Pt(111), with a quarter layer of O in fcc hollows (2×2), surface Pt atom (bonded to H and 9 Pt; 1.1 Å below the adsorbate-free surface's top heavy atom) beside reacted pyridine (split into C5H4N (on O and Pt) and H (on Pt)), coverage 0.94 per nm² by r2SCAN on r2SCAN+rVV10 geometries (remark: other products may be lower) -> ground-state Bader charge of Pt -0.01 e, q_Bader(Pt) with the core hole (hole charge included) 0.00 e